Computed values

Calculations on Hf5TaN6 (space group Amm2) with LDA (remark: doubtful: it includes the strain energy of another functional's geometry) yield a formation energy of -2.25 eV atom⁻¹. With PBE+D3(BJ), we obtain for HfSSe (space group C2/m) (+0.75% shear, axes [010] and [001]) (remark: doubtful) a conduction-band effective mass of 0.42 mₑ. With GFN1-xTB (tight binding), we obtain for W3MoS8 (space group P-6m2) (+4.5% (0001) biaxial strain) an energy relative to the unstrained structure of 44.99 meV per atom and a mean in-plane stress σ_∥ (positive = tensile) of 8.723 GPa. With PBEsol, we obtain for SnSi5C6 (space group Cm) a ⟨d⟩ from the Sn site to its 4 NNs of 2.088 Å. Calculations on Y2TaNbO8 (space group C2) with MACE-MPA-0 (machine-learned potential) yield a lowest optical-branch frequency at the BZ center (negative for an imaginary mode) of 110.4 cm⁻¹. Calculations on TiIrBr6 (space group C2/c) with PBE+D3(BJ) yield a net magnetization of 0.12 Bohr magnetons per atom. Calculations on cristobalite-type boron arsenate (space group I-4) (+1.5% (001) biaxial strain) with HSE06@PBE yield a calculated minimum direct energy gap of 6.677 eV. With r2SCAN, we obtain for CrW3C2N2 (space group Fmm2) (-1.2% biaxial strain in the (001) plane) a volume of 9.6 Å³ per atom.